B4 Dy1 Mo1 in Pbam, #55 by r²SCAN shifted to the HSE06 gap → refractive index for 589 nm light polarised parallel to the a-axis 3.74, refractive index n along [010] at λ = 589 nm 4.02, RI at 589 nm (along c) 3.83
Ac1 As2 O8 Rb3 in P-3m1, #164 by r²SCAN shifted to the HSE06 gap → refractive index for 589 nm light polarised normal to the c axis 1.67, RI at 589 nm (along c) 1.69
C₃H₁₂F₃N in Pnma, #62 by r²SCAN+rVV10 shifted to the HSE06 gap → refractive index for 589 nm light polarised parallel to the a-axis 1.44, refractive index n along [010] at λ = 589 nm 1.45, RI at 589 nm (along c) 1.44
KBaI2Br in Cmcm by r²SCAN+rVV10 shifted to the HSE06 gap → refractive index for 589 nm light polarised parallel to the a-axis 1.86, refractive index n along [010] at λ = 589 nm 1.85, RI at 589 nm (along c) 1.82
P2 Sr1 Zn2 in I4/mmm, #139 by r²SCAN shifted to the HSE06 gap → refractive index for 589 nm light polarised normal to the c axis 3.42, RI at 589 nm (along c) 3.71
C₁₃H₉NO₅ in P-1, #2 by r²SCAN+rVV10 shifted to the HSE06 gap → real part of the refractive index at 589 nm with the electric field 31° off the a axis 1.53, refractive index for 589 nm light polarised at an angle of 42° to the b-axis 1.92, refractive index at 47° from [001] at a wavelength of 589 nm 2.17
As2 Ba1 Hf1 O8 in P-3, #147 by r²SCAN shifted to the HSE06 gap → refractive index for 589 nm light polarised normal to the c axis 1.76, RI at 589 nm (along c) 1.78
Br1 I2 V1 in C2/m, #12 by r²SCAN+U+rVV10 shifted to the HSE06 gap → refractive index at 40° from [001] at a wavelength of 589 nm 2.28, real part of the refractive index at 589 nm with the electric field 20° off the a axis 2.31, refractive index n along [010] at λ = 589 nm 3.83
Cu2 Hg1 S1 in I-42d, #122 by r²SCAN shifted to the HSE06 gap → refractive index for 589 nm light polarised normal to the c axis 3.97, RI at 589 nm (along c) 4.24
C7H3Cl2NO in P-1 by r²SCAN+rVV10 shifted to the HSE06 gap → real part of the refractive index at 589 nm with the electric field 17° off the a axis 1.59, refractive index at 589 nm for light polarized nearly perpendicular to the ab plane 1.92, refractive index for 589 nm light polarised at an angle of 7° to the b-axis 2.22
In1 S1 Te1 in P2₁/c, #14 by r²SCAN+rVV10 shifted to the HSE06 gap → refractive index for 589 nm light polarised parallel to the a-axis 3.50, RI at 589 nm (along c) 4.51, refractive index n along [010] at λ = 589 nm 5.33
Co1 Cr1 Rb2 Se4 in Fddd, #70 by r²SCAN+rVV10 shifted to the HSE06 gap → refractive index for 589 nm light polarised parallel to the a-axis 2.96, refractive index n along [010] at λ = 589 nm 2.28, RI at 589 nm (along c) 2.50
MnPaNpO6 in C2/c by r²SCAN+U shifted to the HSE06 gap → refractive index at 17° from [001] at a wavelength of 589 nm 1.95, real part of the refractive index at 589 nm with the electric field 12° off the a axis 2.17, refractive index n along [010] at λ = 589 nm 2.27
inverse trirutile Cr₂WO₆ by r²SCAN+U shifted to the HSE06 gap → refractive index for 589 nm light polarised normal to the c axis 2.47, RI at 589 nm (along c) 2.59
C₂₅H₃₂N₂O₇ in P1, #1 by r²SCAN+rVV10 shifted to the HSE06 gap → refractive index for 589 nm light polarised at an angle of 48° to the b-axis 1.62, refractive index for 589 nm light polarised at an angle of 49° to the b-axis 1.64, refractive index at 23° from [001] at a wavelength of 589 nm 1.71
C₁₈H₁₀F₁₂I₂N₂ in P-1, #2 by r²SCAN+rVV10 shifted to the HSE06 gap → real part of the refractive index at 589 nm with the electric field 44° off the a axis 1.57, refractive index at 26° from [001] at a wavelength of 589 nm 1.77, real part of the refractive index at 589 nm with the electric field 46° off the a axis 2.24
K₄Er(P₃O₉)₂Cl·3H₂O in P6₃/m, #176 by r²SCAN shifted to the HSE06 gap → refractive index for 589 nm light polarised normal to the c axis 1.56, RI at 589 nm (along c) 1.60
Cl6 Na1 Tl2 Y1 in R-3, #148 by r²SCAN+rVV10 shifted to the HSE06 gap → refractive index for 589 nm light polarised normal to the c axis 1.91, RI at 589 nm (along c) 1.88
Cs8O3Br2 in C2/m by r²SCAN+rVV10 shifted to the HSE06 gap → refractive index at 39° from [001] at a wavelength of 589 nm 1.79, real part of the refractive index at 589 nm with the electric field 22° off the a axis 1.83, refractive index n along [010] at λ = 589 nm 1.84
Ag2 As2 K3 Rb1 in Pm, #6 by r²SCAN+rVV10 shifted to the HSE06 gap → real part of the refractive index at 589 nm with the electric field 38° off the a axis 2.67, refractive index at 52° from [001] at a wavelength of 589 nm 3.33, refractive index n along [010] at λ = 589 nm 3.64
Ce1 O4 Sr1 V1 in I4mm, #107 by r²SCAN+U shifted to the HSE06 gap → refractive index for 589 nm light polarised normal to the c axis 2.18, RI at 589 nm (along c) 2.14
C₂H₂CdClN₃ in C2/c, #15 by r²SCAN+rVV10 shifted to the HSE06 gap → refractive index n along [010] at λ = 589 nm 1.82, refractive index at 589 nm for light polarized nearly perpendicular to the ab plane 1.84, real part of the refractive index at 589 nm with the electric field 6° off the a axis 1.85
Nb6 O16 Sr1 in Amm2, #38 by r²SCAN shifted to the HSE06 gap → refractive index for 589 nm light polarised parallel to the a-axis 2.58, refractive index n along [010] at λ = 589 nm 2.24, RI at 589 nm (along c) 2.32
As1 Ba1 Ca1 Cl1 in R3m, #160 by r²SCAN+rVV10 shifted to the HSE06 gap → refractive index for 589 nm light polarised normal to the c axis 2.96, RI at 589 nm (along c) 2.66
CuC₁₀O₂N₂H₈S₂ in P-1, #2 by r²SCAN+rVV10 shifted to the HSE06 gap → real part of the refractive index at 589 nm with the electric field 37° off the a axis 1.61, refractive index for 589 nm light polarised at an angle of 39° to the b-axis 2.09, refractive index at 51° from [001] at a wavelength of 589 nm 2.27
Au1 O2 Rb2 in I4/mmm, #139 by r²SCAN+rVV10 shifted to the HSE06 gap → refractive index for 589 nm light polarised normal to the c axis 1.69, RI at 589 nm (along c) 2.78
C₂₈H₂₉NO₅ in P1, #1 by r²SCAN+rVV10 shifted to the HSE06 gap → real part of the refractive index at 589 nm with the electric field 51° off the a axis 1.67, refractive index at 8° from [001] at a wavelength of 589 nm 1.74, refractive index for 589 nm light polarised at an angle of 28° to the b-axis 1.82
SrIn2SnBr6 in R3 by r²SCAN+rVV10 shifted to the HSE06 gap → refractive index for 589 nm light polarised normal to the c axis 2.21, RI at 589 nm (along c) 2.16
Cs3ErSc2Te6 in C2/m by r²SCAN+rVV10 shifted to the HSE06 gap → refractive index at 589 nm normal to the ab plane 2.74, refractive index n along [010] at λ = 589 nm 3.11, refractive index for 589 nm light polarised parallel to the a-axis 3.11
F2 I2 Pb1 Rb2 in I4/mmm, #139 by r²SCAN shifted to the HSE06 gap+SOC → refractive index for 589 nm light polarised normal to the c axis 1.87, RI at 589 nm (along c) 2.34
K2 Ni1 Rh2 Se6 in C2/m, #12 by r²SCAN shifted to the HSE06 gap → real part of the refractive index at 589 nm with the electric field 5° off the a axis 2.16, refractive index n along [010] at λ = 589 nm 2.10, refractive index at 589 nm for light polarized nearly perpendicular to the ab plane 2.39
Ca2 Ir1 O5 Sr1 in Immm, #71 by r²SCAN shifted to the HSE06 gap → refractive index for 589 nm light polarised parallel to the a-axis 0.04, refractive index n along [010] at λ = 589 nm 2.10, RI at 589 nm (along c) 2.13